DFT results

| Compound | Space group | Case | Functional | Result |
|---|---|---|---|---|
| WMo2S6 | - | sheet, +1.6% biaxial strain in its plane | rev-vdW-DF2 | VBM depth below vacuum 5.77 eV |
| Cd2HgTe3 | I-4m2 | - | HSE06@PBE | calculated band gap E_g 0.88 eV |